Calculated properties

Zr6BSnSi (P-6, hexagonal)
functional: PBEsol
formation enthalpy: -0.6 eV atom⁻¹

BaSrHfPbO6 (F-43m, cubic)
functional: PBE
remark: doubtful: it includes the strain energy of another functional's geometry
formation enthalpy: -2.5 eV atom⁻¹

BiSbSe3, ultrathin sheet
functional: PET-OMAD-S (machine-learned potential)
formation enthalpy: -0.3 eV atom⁻¹

In2PSb (P-4m2)
functional: LDA
formation enthalpy: -0.1 eV atom⁻¹

Pt4Zn3Ge3 (P2/m, monoclinic)
functional: SCAN
remark: doubtful: it includes the strain energy of another functional's geometry
formation enthalpy: -0.5 eV atom⁻¹

Ru3Ir2NiCu2 (C222, orthorhombic)
functional: revPBE
remark: doubtful: it includes the strain energy of another functional's geometry
formation enthalpy: 0.2 eV atom⁻¹

ordered In0.5Al0.5P0.5Sb0.5 (R3m, rhombohedral)
functional: PBE
formation enthalpy: -0.2 eV atom⁻¹

W3VSe6Te2 (Pmm2, orthorhombic)
functional: PBE+D3(BJ)
formation enthalpy: -0.4 eV atom⁻¹